* amorphous In-Ga-Zn-O (In:Ga:Zn = 2:1:2), O atom (bonded to 2 Ga and 1 Zn; 2.66 Å from the defect) at an O vacancy with one H 2.2 Å away (charge -1; as H on metal; the missing O was bonded to 2 In and 1 Zn; the metals nearest to the vacant site are Zn at 1.7 Å, In at 2.0 Å, In at 2.4 Å, Zn at 2.9 Å and Ga at 3.5 Å): r²SCAN (remark: not checked against measurements; a learned potential made the glass; metals trap two of the electrons, and in HSE06 such forms are almost never as stable as charge +1; without the cell's charged background, about 0.2 eV higher per unit of positive charge; with the core hole its sign may differ) initial-state O 1s core-level shift (CLS) from the mean O binding energy in the defect-free film 0.69 eV, defect-induced initial-state shift in the O 1s binding energy of the same atom 0.39 eV